r2SCAN+rVV10 predicts that SrHgTc2O8 in P-3m1 has a hole mass (in the ab plane) of 2.8 m_e and a hole mass (along c) of 4.7 m_e. r2SCAN+rVV10 gives CdI₂ in P3̄m1 a hole mass (in the ab plane) of 1.2 m_e and a hole mass (along c) of 3.2 m_e. r2SCAN+rVV10 predicts that VCrS₄ in C2 has a hole mass (at 15° from a) of 0.68 m_e, a hole mass (along b) of 2.6 m_e and a hole mass (at 15° from the normal to the ab plane) of 2.6 m_e. r2SCAN+rVV10 gives Dy₃CeCs₃Se₈ in R3̄m a hole mass (in the ab plane) of 0.74 m_e and a hole mass (along c) of 9.9 m_e. r2SCAN+rVV10 gives C6H16N2S4W in P-1 a hole mass (at 4° from a) of 1.1 m_e and a hole mass (at 6° from c) of 4.3 m_e. r2SCAN+U+rVV10 gives VTl₂LiBr₆ in P1̄ a hole mass (at 7° from b) of 1.8 m_e, a hole mass (at 13° from a) of 12 m_e and a hole mass (at 14° from the normal to the ab plane) of 22 m_e. DFT-r2SCAN predicts that CuSr₂O₂F₂ in I4/mmm has a hole mass (in the ab plane) of 0.33 m_e. r2SCAN+rVV10 predicts that MoTeSe in P6₃mc has a hole mass (in the ab plane) of 0.95 m_e and a hole mass (along c) of 1.7 m_e. DFT-r2SCAN gives ordered K₀.₈Na₀.₂F in R3̄m a hole mass (in the ab plane) of 37 m_e. DFT-r2SCAN gives MgRa₂F₆ in I4/mmm a hole mass (in the ab plane) of 3.0 m_e. r2SCAN+rVV10 gives C₁₃H₁₄O₇ in C2/c a hole mass (along c) of 12 m_e and a hole mass (along b) of 41 m_e. r2SCAN+rVV10 predicts that PuRb₅O₄ in P1̄ has a hole mass (at 13° from the normal to the ab plane) of 6.6 m_e, a hole mass (at 13° from a) of 12 m_e and a hole mass (along b) of 14 m_e. DFT-r2SCAN predicts that V₂GdRb₃O₈ in P3̄m1 has a hole mass (in the ab plane) of 6.1 m_e and a hole mass (along c) of 4.3 m_e. DFT-r2SCAN predicts that NbNa₃F₇ in Cm has a hole mass (along b) of 25 m_e and a hole mass (at 8° from a) of 30 m_e. DFT-r2SCAN predicts that Zn₂InO₆P in C2/c has a hole mass (at 5° from a) of 1.7 m_e, a hole mass (along b) of 2.2 m_e and a hole mass (at 5° from the normal to the ab plane) of 13 m_e. r2SCAN+rVV10 gives Tc₁₂NaBr₂₅ in P1̄ a hole mass (at 2° from a) of 1.4 m_e and a hole mass (at 5° from b) of 33 m_e.